DFT results

Calculations on Cs<sub>2</sub>I<sub>2</sub>S<sub>5</sub>O in Cm with DFT (LDA) (remark: doubtful: it includes the strain energy of another functional's geometry) yield an enthalpy of mixing ΔH<sub>mix</sub> from the R3m end members CsIO<sub>3</sub> and CsIS<sub>3</sub> of 37.31 meV/atom.